We ran HISS on interstitial O atom in the vicinity of the a-Al$_{2}$O$_{3}$/a-In$_{3}$GaZn$_{2}$O$_{8}$ interface (interface 1, 2.3 Å deep in a-Al$_{2}$O$_{3}$, charge +2 bonded to 2 O, charge -2 bonded to 1 Al + 1 In + 1 Zn) (remark: one site in one model; the defect moves or rebonds away from this site; its depth differs with its charge; the same calculation in HSE06 missed its lab check) and found that its +1/0 trap level above the valence band edge of amorphous In$_{3}$GaZn$_{2}$O$_{8}$ is 1.53 eV and its 0/-2 trap level above the valence band edge of amorphous In$_{3}$GaZn$_{2}$O$_{8}$ is 2.37 eV.
We ran TASK on substitutional zinc (Zn_Hf) near the interface in an amorphous HfO$_{2}$-on-In$_{3}$GaZn$_{2}$O$_{8}$ stack, both layers amorphous (interface 1, depth 0.1 Å into a-In$_{3}$GaZn$_{2}$O$_{8}$, 6 oxygen neighbors) (remark: one site in one model; the glass itself may hold the carrier; involves a charge at which the stack's own anions bond to each other; the same calculation in HSE06 missed its lab check) and found that its 0/-2 trap level above the valence band edge of amorphous In$_{3}$GaZn$_{2}$O$_{8}$ is 0.35 eV.